Simulation summary

Calculations on a defect pair of F at an interstitial site and substitutional Y on the Zr site in m-zirconia (energetically preferred configuration in each charge state) with HSE06 (remark: not checked against measurements) yield a lowest diagonal component of the elastic dipole tensor in its principal axes, for charge state -2 and a Fermi level at the valence band edge (positive if it swells the crystal) of 6.8 eV, a median eigenvalue of P_ij for q = -2 and E_F = E_v (positive = lattice expansion) of 9.8 eV and a maximum eigenvalue of the elastic dipole tensor P_ij for q = -2 and E_F = E_VBM (positive = expansive) of 16.0 eV.
Calculations on interstitial Sb in HfSiO4 (space group I41/amd) (in the lowest form on its migration path) with r²SCAN (remark: a rival form or path lies close; not checked against measurements) yield a lowest diagonal component of the elastic dipole tensor in its principal axes, for charge state +3 and a Fermi level at the valence band edge (positive if it swells the crystal) of 23.4 eV, a median eigenvalue of P_ij for q = +3 and E_F = E_v (positive = lattice expansion) of 35.1 eV and a maximum eigenvalue of the elastic dipole tensor P_ij for q = +3 and E_F = E_VBM (positive = expansive) of 44.6 eV.
Calculations on Zn on Al's site next to Zn on Al's site in wurtzite AlN (space group P63mc) (in its lowest form at each charge) with DD-r2SCAN (remark: not checked against measurements) yield a lowest eigenvalue of the elastic dipole tensor in charge state 0 (positive for lattice expansion) of 5.9 eV, an intermediate eigenvalue of the elastic dipole tensor in charge state 0 (positive for lattice expansion) of 14.9 eV and a largest principal value of the elastic dipole tensor in charge state 0 (positive for lattice expansion) of 15.7 eV.
With r²SCAN, we obtain for a defect pair of substitutional Ta on the Hf site and substitutional Si on the Hf site in monoclinic hafnium oxide (space group P2_1/c, No. 14) (energetically preferred configuration in each charge state) (remark: the supercell may bias an open shell's anisotropy; not checked against measurements) a lowest eigenvalue of the elastic dipole tensor in charge state 0 (positive for lattice expansion) of -8.3 eV, an intermediate eigenvalue of the elastic dipole tensor in charge state 0 (positive for lattice expansion) of -0.3 eV and a largest principal value of the elastic dipole tensor in charge state 0 (positive for lattice expansion) of 1.6 eV.
Calculations on a defect pair of an In vacancy and substitutional Zr on the In site in bixbyite indium oxide (space group Ia-3, No. 206) (energetically preferred configuration in each charge state) with HSE06 (remark: not checked against measurements) yield a lowest diagonal component of the elastic dipole tensor in its principal axes, for charge state -2 and a Fermi level at the valence band edge (positive if it swells the crystal) of 3.9 eV, a median eigenvalue of P_ij for q = -2 and E_F = E_v (positive = lattice expansion) of 5.0 eV and a maximum eigenvalue of the elastic dipole tensor P_ij for q = -2 and E_F = E_VBM (positive = expansive) of 9.4 eV.
With r²SCAN, we obtain for a defect pair of a Mg vacancy and substitutional Be on the Mg site in magnesium oxide (in the lowest-energy configuration along its migration path) (remark: a rival form or path lies close; not checked against measurements) a lowest diagonal component of the elastic dipole tensor in its principal axes, for charge state -2 and a Fermi level at the valence band edge (positive if it swells the crystal) of -0.9 eV, a median eigenvalue of P_ij for q = -2 and E_F = E_v (positive = lattice expansion) of 0.5 eV and a maximum eigenvalue of the elastic dipole tensor P_ij for q = -2 and E_F = E_VBM (positive = expansive) of 5.7 eV.
Calculations on a defect pair of substitutional Mg on the Ga site and substitutional Fe on the Ga site in gallium nitride (energetically preferred configuration in each charge state) with r²SCAN (remark: not checked against measurements) yield a lowest eigenvalue of the elastic dipole tensor in charge state 0 (positive for lattice expansion) of -0.4 eV, an intermediate eigenvalue of the elastic dipole tensor in charge state 0 (positive for lattice expansion) of 4.1 eV and a largest principal value of the elastic dipole tensor in charge state 0 (positive for lattice expansion) of 5.6 eV.
With r²SCAN, we obtain for a defect pair of substitutional Zr on the Y site and substitutional Al on the Y site in cubic yttrium oxide (space group Ia-3, No. 206) (energetically preferred configuration in each charge state) (remark: the supercell may bias an open shell's anisotropy; unreliable, as a carrier is only weakly bound; not checked against measurements) a lowest eigenvalue of the elastic dipole tensor in charge state 0 (positive for lattice expansion) of -21.3 eV, an intermediate eigenvalue of the elastic dipole tensor in charge state 0 (positive for lattice expansion) of -11.1 eV and a largest principal value of the elastic dipole tensor in charge state 0 (positive for lattice expansion) of -6.1 eV.
With PBEsol, we obtain for Ag at an interstitial site in rhombohedral lanthanum aluminate (in the lowest-energy configuration along its migration path) (remark: rough, as the host's stress is far from linear; a rival form or path lies close; not checked against measurements) a lowest diagonal component of the elastic dipole tensor in its principal axes, for charge state +1 and a Fermi level at the valence band edge (positive if it swells the crystal) of 22.5 eV, a median eigenvalue of P_ij for q = +1 and E_F = E_v (positive = lattice expansion) of 27.6 eV and a maximum eigenvalue of the elastic dipole tensor P_ij for q = +1 and E_F = E_VBM (positive = expansive) of 36.7 eV.
Calculations on a defect pair of Be on a lattice site and Al on a lattice site in carbon (space group Fd-3m, No. 227) (energetically preferred configuration in each charge state) with DD-r2SCAN yield a lowest eigenvalue of the elastic dipole tensor in charge state 0 (positive for lattice expansion) of 8.9 eV, an intermediate eigenvalue of the elastic dipole tensor in charge state 0 (positive for lattice expansion) of 32.9 eV and a largest principal value of the elastic dipole tensor in charge state 0 (positive for lattice expansion) of 41.8 eV.
Calculations on substitutional Pd on the Zn site in zinc oxide (energetically preferred configuration in each charge state) with HSE06 (remark: not checked against measurements) yield a lowest diagonal component of the elastic dipole tensor in its principal axes, for charge state +1 and a Fermi level at the valence band edge (positive if it swells the crystal) of 5.3 eV, a median eigenvalue of P_ij for q = +1 and E_F = E_v (positive = lattice expansion) of 6.7 eV and a maximum eigenvalue of the elastic dipole tensor P_ij for q = +1 and E_F = E_VBM (positive = expansive) of 6.7 eV.
With HSE06, we obtain for S on O's site next to S on O's site in β-Ga2O3 (space group C2/m) (in its lowest form at each charge) (remark: not checked against measurements) a lowest diagonal component of the elastic dipole tensor in its principal axes, for charge state +2 and a Fermi level at the valence band edge (positive if it swells the crystal) of 12.1 eV, a median eigenvalue of P_ij for q = +2 and E_F = E_v (positive = lattice expansion) of 24.2 eV and a maximum eigenvalue of the elastic dipole tensor P_ij for q = +2 and E_F = E_VBM (positive = expansive) of 33.6 eV.